Simulation summary

According to HISS, interstitial O near the a-HfO2/a-InGa3Zn2O8 interface (charge-dependent bonding (+2: 1 Hf + 2 O, -2: 4 Hf), 3.1 Å within a-HfO2 from interface 1) (remark: one site in one model; the defect moves or rebonds away from this site; the same calculation in HSE06 missed its lab check) has a defect level (+1/0) above EV of a-InGa3Zn2O8 of 2.30 eV.